## alpha-quartz SiO₂, interstitial K paired with a B dopant on a Si site (Kᵢ–B_Si), charge +1, spin 1/2, about C1 symmetry, nucleus: O with 2 Si at 1.60 to 1.62 Å, 2.48 Å from the atom with the most spin
DD-PBE0 on HSE06 geometries results
isotropic ¹⁷O hyperfine coupling a: -15.2 MHz
axial ¹⁷O hyperfine coupling b (A∥ = a + 2b): -8.20 MHz
quadrupole coupling eQVzz/h of ¹⁷O: -5.19 MHz
net spin on the atom (in its Voronoi cell): 0.041 electrons